Computed values

| Formula | Space group | Case | Method | Remark | Result |
|---|---|---|---|---|---|
| orthorhombic Nb$_{2}$TaGe$_{6}$ (001) surface | C222, #21 | 20.2 Å thick film | GGA-PBEsol | - | surface energy 1.97 J/m2 |
| tetragonal Ga$_{2}$SbBi | I$\bar{4}$2d, #122 | - | GGA-PBEsol | - | density of states within about 0.4 eV of the Fermi level 0.065 states/eV per atom |
| tetragonal ZnCu$_{2}$La$_{3}$ (110) surface | P4/mmm, #123 | 10.3 Å thick film | HISS | doubtful: it includes the strain energy of another functional's geometry | surface energy 0.81 J/m2 |
| orthorhombic WV (100) surface | Cmmm, #65 | 13.8 Å thick film | GGA-PBEsol | - | work function 3.87 eV |